DFT results

monoclinic HfO2 [P21/c, no. 14], Ni_Hf, charge 0, spin 1, about C1 symmetry, nucleus: Hf with 7 O at 2.03 to 2.21 Å, 4.11 Å from the atom with the most spin by DD-PBE0 on HSE06 geometries (remark: hardly checked against measurements for such a metal; the ground state is unsure; the isotropic part lacks core polarization) → ¹⁷⁷Hf Fermi contact hyperfine interaction -7.79 MHz, ¹⁷⁷Hf dipolar HFC A_dip (A∥ = A_iso + 2A_dip) -0.23 MHz